Compound & Symmetry & Case & Method & Remark & Result \\
\hline
wurtzite GaN & P63mc & Al on Ga's site next to Mg on Ga's site, charge 0, spin 1/2, about C1 symmetry, nucleus: Ga with 4 N at 1.91 to 1.96 Å, 5.0 Å from the atom with the most spin & HSE06 & may not be the lowest state of this charge; not fully relaxed; the cell is far too small for this state & quadrupole coupling eQVzz/h of ⁶⁹Ga -10.8 MHz; field-gradient asymmetry η 0.31; net spin on the atom (in its Voronoi cell) -0.001 electrons; net s spin on the atom (in its PAW sphere) -0.002 electrons; net d spin on the atom (in its PAW sphere) 0.003 electrons \\
beta-Ga2O3 & C2/m & Mo on Ga's site, charge +2, spin 1/2, on the Ga site with 6 O at a mean 2.00 Å, about Cs symmetry, nucleus: Ga with 4 O at 1.81 to 1.89 Å, 3.37 Å from the atom with the most spin, mean of 2 alike & DD-PBE0 on HSE06 geometries & - & quadrupole coupling eQVzz/h of ⁶⁹Ga 26.8 MHz; net spin on the atom (in its Voronoi cell) 0.007 electrons \\